Calculated properties

Calculations on pyridine adsorbed on GaN(0001), with H on three in four of the top Ga atoms (0.95 intact molecules per nm²) with r2SCAN+rVV10 (remark: not checked against measurements; the slab has an unscreened polarization field; at best metastable, as a reacted form is lower in r2SCAN+rVV10; a bond of the surface opens) yield an adsorption energy E_ads (negative = exothermic) of -1.71 eV. Calculations on an ordered monolayer of the alkyne C14H26 (C-H* + R-C≡CH → C-CH=CHR*, R = dodecyl) on diamond(111), with one H on each top C atom with BEEF-vdW on rev-vdW-DF2 geometries (remark: not checked against measurements; a small difference, which magnifies errors) yield a grafting energy per additional molecule between grafting densities of 3.65 and 4.56 nm⁻² (negative = favourable) of -1.6 eV and a grafting energy per additional molecule between grafting densities of 4.56 and 5.21 nm⁻² (negative = favourable) of -1.3 eV. Calculations on an O atom (bonded to 1 Ga and 3 Zn; 2.73 Å from the defect) at interstitial H (charge -1; as H on metal; nearest metals Zn at 1.7 Å, Zn at 1.7 Å, Ga at 3.1 Å, Ga at 3.2 Å and Ga at 3.4 Å) in amorphous Ga-Zn-O with Ga:Zn = 1:1 with r2SCAN meta-GGA (remark: not checked against measurements; a learned potential made the glass; usually not the lowest form at this charge; without the cell's charged background, about 0.2 eV higher per unit of positive charge; with the core hole its sign may differ) yield an initial-state contribution to the O 1s binding energy shift from the average over O atoms in the defect-free film of -0.41 eV and an initial-state chemical shift of the O 1s XPS binding energy from the same atom's defect-free value of -0.33 eV. With r2SCAN+rVV10//rev-vdW-DF2, we obtain for solid C12H24B2O4 (SMILES CC1(C)OB(B2OC(C)(C)C(C)(C)O2)OC1(C)C) (molecular solid, space group P21/c, 2 f.u. per primitive cell, ordered approximation to the disordered crystal) (remark: the same calculation in rev-vdW-DF2 missed its lab check on differences between like compounds) a sublimation energy at 0 K without ZPE of 113.6 kJ mol⁻¹ and a latent heat of sublimation at 298 K of 109.5 kJ mol⁻¹. Calculations on Sb on the Zr site in monoclinic zirconium(IV) oxide [P21/c] (overall spin moment 1 μB when the defect charge is 0, 0 μB when it is -1) with HISS (remark: one charge is never the lowest (negative U); such values missed their lab check) yield a spectral width of the emission at T = 0 K (e⁻ capture, initial q = 0) of 0.61 eV. With TASK, we obtain for an As dangling bond backed by one each of Al, Ga and In, with an S atom added, near the interface of Al2O3 on As-terminated In0.5Ga0.5As(001) (within In0.5Ga0.5As at 0.8 Å from interface 2, formed by Al2O3 and the lower In0.5Ga0.5As(001) surface terminated by arsenic) (remark: one site in one model; a lower structure may be missing; the passivant also bonds to other atoms; a nearby site is lower; a lower state of another sort isn't counted; the same calculation in HSE06 missed its lab check) a thermodynamic charge transition level ε(0/-1) referenced to the In0.5Ga0.5As valence band maximum of 0.36 eV. With ωB97X-D3(BJ), we obtain for the transition state of the gas-phase abstraction Sc(N(CH3)2)3 + OH → Sc(CH3NCH2)(N(CH3)2)2 + H2O (doublet reaction channel) an imaginary frequency ν‡ (absolute value) of 1189 cm-1, a r_Sc–O (extra reactant–reactant bond) of 2.12 Å, a Mayer bond order (MBO) of the additional Sc–O bond linking the reactants of 0.52, an overall charge on the first reactant's atoms by Hirshfeld (stockholder) partitioning of 0.13 e and a sum of atomic spin populations over the first reactant of 0.92. Calculations on a single Na adatom on bare α-quartz SiO2(0001), closed by siloxane bridges with DFT (PBEsol) (remark: the same calculation in r2SCAN+rVV10 missed its lab check on metal adatoms) yield an atomic adsorption energy with respect to the isolated atom (negative means binding) of -0.189 eV. With r2SCAN molecular dynamics, we obtain for a struck N lattice atom in boron nitride (BN) [F-43m] (struck atom coordinated to 4 B, 184 atoms per cell, 0 K, momentum transfer along [-0.08 -1 -0.75], 33° off the direction to a bonded atom, N lying 2.5 Å downrange at a lateral offset of 0.4 Å) (remark: not checked against measurements; from the kinematics of one head-on collision with a free atom) a threshold H ion energy for any lasting displacement damage of 124 eV, a threshold He ion energy for any lasting displacement damage of 45.0 eV, a threshold B ion energy for any lasting displacement damage of 31.6 eV, a threshold F ion energy for any lasting displacement damage of 31.8 eV, a threshold Ar ion energy for any lasting displacement damage of 40.5 eV and a threshold As ion energy for any lasting displacement damage of 58.6 eV. With HISS, we obtain for C_O with added H near the a-HfO2/a-In3GaZn2O8 interface (0.5 Å into the a-In3GaZn2O8 from interface 1) (remark: one site in one model; a metastable level in HSE06; the passivant doesn't stay bonded at the defect; includes a wider rearrangement of the stack; the same calculation in HSE06 missed its lab check) an E_t − E_v (+4/+3), a-In3GaZn2O8 of 1.98 eV. Calculations on S on the O site in alpha-aluminum(III) oxide [R-3c] (q = +1, S = 1/2, approximately C2 symmetry) with DD-PBE0 on HSE06 geometries (remark: this charge is never the stable one) yield a total spin-up minus spin-down population of the Al atoms of 0.03 electrons, a total spin-up minus spin-down population of the O atoms of 0.31 electrons and a total spin-up minus spin-down population of the S atoms of 0.66 electrons. Calculations on a bilayer of ZrSSe (S-Zr-Se from the bottom) on ZrSSe (Se-Zr-S from the bottom) sliding from AcB CaB to AcB AbC stacking (bottom-up stacking notation, uppercase anions) with rev-vdW-DF2 (remark: the same calculation in r2SCAN+rVV10 missed its lab check; sensitive to the choice of valence shells) yield a domain wall width w_shear (FK model) of 4.54 nm. With harmonic transition-state theory on rev-vdW-DF2, we obtain for SiH3N(CH3)2* → N(CH3)2* + SiH3* over NiSi(111) terminated by Ni and Si, iPr-amd precoverage 1.3 nm⁻² (1.54 nm² cell, iPr-amd: N,N'-diisopropylacetamidinate) (remark: this method missed its lab check on clean surfaces' barriers; an adsorbed state may be short-lived; only an estimate, as no saddle converged; may be too fast, as any rise to the separated fragments isn't counted) a log10 of the forward rate constant in s⁻¹ at 200 °C of 11.5, a log10 of the forward rate constant in s⁻¹ at 300 °C of 11.8 and a log10 of the forward rate constant in s⁻¹ at 400 °C of 12.0. Calculations on the band of the Ge-N stretch of N bonded to two C and Ge (mixed with the motion of the slab's own bonds; the lower in wavenumber of 2 such; one mode per cell) at the reacting site after the step Ge-H* + Hf(NEtMe)4 → Ge-NEtMe* + HfH(NEtMe)3 on (2×1)-reconstructed Ge(100) surface with each dimer atom capped by a single H (cell covering 1.3 square nanometres) with DFT (PBEsol) (remark: not checked against measurements; the product may have lower forms) yield an infrared intensity per cell for polarization perpendicular to the surface of 2.2 km/mol. Calculations on a complex of F on the O site and F on the O site in hafnium(IV) silicate (HfSiO4) [I41/amd] (charge +1, spin 1/2, about C2 symmetry, nucleus: O with 1 Si at 1.63 Å and 2 Hf at 2.19 to 2.24 Å, 1.63 Å from the atom with the most spin, mean of 2 alike) with r2SCAN on HSE06 geometries (remark: this charge is never the stable one) yield an integrated spin magnetization in the atom's Voronoi volume of 0.039 electrons. Calculations on substitutional K on the Ru site in amorphous Ru72B28 (site-averaged) with r2SCAN meta-GGA (remark: not checked against measurements; a learned potential made the glass) yield a substitutional formation energy referenced to bulk K and bulk Ru of 4.65 eV. With optB86b-vdW on r2SCAN geometries, we obtain for vacancy-assisted Y migration in TiRu [Pm-3m] (initial configuration Y on Ru site plus V(Ru), ground-state pair has Y shifted to the Ti site) (remark: not checked against measurements; a structure wasn't relaxed in its final electronic state; may not be converged with the cell's size; the host rearranges differently round the pair and the lone vacancy) a solute–vacancy binding enthalpy at 0 K (positive when the pair is bound) of 1.05 eV. With harmonic transition-state theory on r2SCAN+rVV10//rev-vdW-DF2, we obtain for the reaction Mo(CH2CHCH2)Cp(CO)* → Mo(CH2CHCH2)(CO)* + (Cp)* on Mo(321) (remark: the same calculation in rev-vdW-DF2 missed its lab check on barriers; an adsorbate's ring lies on the surface, and has nearly left its metal; the saddle is mainly another motion than the bond's breaking) a log10 of the forward rate constant in s⁻¹ at 200 °C of 10.7, a log10 of the forward rate constant in s⁻¹ at 300 °C of 11.1 and a log10 of the forward rate constant in s⁻¹ at 400 °C of 11.3. With HSE06 on r2SCAN geometries, we obtain for an O atom (bonded to 3 Ga; 3.00 Å from the defect) at interstitial H (charge -1; as a hydroxyl; nearest metals Ga at 2.4 Å, Ga at 2.6 Å, Ga at 2.8 Å, Ga at 2.9 Å and Ga at 3.1 Å) in amorphous Ga-Zn-O with Ga:Zn = 2:1 (remark: such values missed their lab check; a learned potential made the glass; metals trap two of the electrons) a ¹⁷O NMR quadrupolar coupling parameter C_Q of 6.01 MHz. With TASK on r2SCAN+rVV10 geometries, we obtain for a TaN(111)/t-Hf0.5Zr0.5O2(100)/TaN(111) capacitor (P42/nmc film, Ta-terminated electrodes) under short-circuit boundary conditions (8 cation planes thick, ordered alloy, clamped to the polar phase's lattice, pseudocubic indices, fourfold axis in the plane along the polar phase's long axis, rock-salt TaN strained to fit the film, abrupt single-domain model) (remark: the same calculation in HSE06 missed its lab check; some inner layers became distorted; an electrode reconstructed; rough, as the potential in the film isn't linear) a conduction band offset from the electrode Fermi level, mean of both interfaces of 0.60 eV and a valence band offset to the electrode Fermi level, averaged over both interfaces of 4.82 eV. Calculations on polar orthorhombic (Pca21) Hf0.5Zr0.5O2 with La on 6.25% of the cation sites and Ta on 6.25% of the cation sites (Hf14Zr14La2Ta2O64 SQS (one configuration), (001) film strained biaxially by -2%, collective polarization reversal with role reversal of polar and spacer layers) with DFT-LDA (remark: not checked against measurements) yield a barrier height for polarization switching of 36.5 meV per formula unit, an energy of the polarization-reversed state with respect to the starting state, for a fixed dopant arrangement of -3.7 meV per formula unit and a P_s = ΔP/2 along the c axis of 58.5 μC/cm². With r2SCAN meta-GGA, we obtain for a Ga atom (bonded to 5 O; 2.78 Å from the defect) at interstitial H (charge -1; as a hydroxyl; nearest metals In at 2.6 Å, In at 2.6 Å, In at 2.6 Å, Ga at 2.8 Å and In at 2.9 Å) in amorphous In-Ga-O with In:Ga = 2:1 (remark: such values missed their lab check; a learned potential made the glass; it may ionize in a larger cell; metals trap two of the electrons, and in HSE06 such forms are almost never as stable as charge +1) a quadrupole interaction constant C_Q of the ⁷¹Ga nucleus of -6.5 MHz and an asymmetry parameter η of the electric field gradient tensor of 0.53. With PBEsol on r2SCAN+rVV10 geometries, we obtain for a polar Pca2_1 Hf0.5Zr0.5O2(001) slab between the (110) faces of two tungsten electrodes shorted together (8 cation planes thick, ordered alloy, bcc W strained to fit the film, abrupt single-domain model, polarization counted from cubic fluorite, with Sc in place of all the outermost cations and 1/2 O removed for each outermost cation at its top interface) (remark: not checked against measurements) an up-minus-down polarization difference in n-type SBH, averaged over both electrodes of -1.03 eV and an E_up − E_down per unit area of -0.30 J/m². Calculations on Nb on Sn's site next to Zn on Sn's site in rutile SnO2 [P42/mnm] (charge 0, spin 1/2, about Cs symmetry, nucleus: Sn with 6 O at 2.01 to 2.14 Å, 2.14 Å from the atom with the most spin) with HSE06 hybrid DFT (remark: the isotropic part lacks core polarization) yield an isotropic component of the tin-119 hyperfine tensor of 140 MHz and an anisotropic ¹¹⁹Sn hyperfine coupling constant b (A∥ = a + 2b) of 5.49 MHz.